Calculated properties

Task: estimate the detailed balance with unit sticking on optB88-vdW//rev-vdW-DF2 result for the Al(acac)(CH3)2/Pt(111) adsorption complex (acac: acetylacetonate) (remark: the same calculation in rev-vdW-DF2 missed its lab check on binding energies; a bond is so stretched that an adsorbate may be little more than its pieces; some starts fell apart, so it may be short-lived).
Answer: log10 k_des (s⁻¹) at 200 °C 2.1, log10 k_des (s⁻¹) at 300 °C 5.2 and log10 k_des (s⁻¹) at 400 °C 7.4

Task: estimate the detailed balance with unit sticking on r2SCAN+rVV10//rev-vdW-DF2 result for CH3CCH* on Al-terminated Ni2Al3(10-11) (remark: the same calculation in rev-vdW-DF2 missed its lab check on binding energies).
Answer: log10 k_des (s⁻¹) at 200 °C -11.7, log10 k_des (s⁻¹) at 300 °C -6.6 and log10 k_des (s⁻¹) at 400 °C -3.0

Task: estimate the detailed balance with unit sticking on rev-vdW-DF2 result for CH3CH(CH3)NH2* on Al-terminated NiAl(100) (remark: this method missed its lab check on binding energies).
Answer: log10 k_des (s⁻¹) at 200 °C 1.7, log10 k_des (s⁻¹) at 300 °C 4.3 and log10 k_des (s⁻¹) at 400 °C 6.1

Task: estimate the detailed balance with unit sticking on optB88-vdW//rev-vdW-DF2 result for Al(C2H5)2Br on Al-terminated ZrAl3(110) with the ZrAl₃-type (D0₂₃) structure (remark: the same calculation in rev-vdW-DF2 missed its lab check on binding energies; some starts fell apart, so it may be short-lived).
Answer: log10 k_des (s⁻¹) at 200 °C 0.5, log10 k_des (s⁻¹) at 300 °C 3.5 and log10 k_des (s⁻¹) at 400 °C 5.5

Q: What does detailed balance with unit sticking on rev-vdW-DF2 give for Al(CH3)Cl2 adsorbed on Rh(100) (remark: this method missed its lab check on binding energies; some starts fell apart, so it may be short-lived)?
A: The log10 k_des (s⁻¹) at 200 °C is -7.0, the log10 k_des (s⁻¹) at 300 °C is -2.8 and the log10 k_des (s⁻¹) at 400 °C is 0.0.